DFT results

amorphous SiO<sub>2</sub> with a surface OH density of 4.1 nm⁻², reaction O-H* + O-B(OiPr)2* → (O)2B(OiPr)* + iPrOH (later ligand exchange; following O-H* + B(OiPr)3 → O-B(OiPr)2* + iPrOH; the grafted B is bonded to one O of the surface), periodic cell with a 1.45 nm² cross section by r2SCAN+rVV10 (remark: one patch of a glass that a learned potential made) -> d_B–O (newly formed bond, final state) 1.39 Å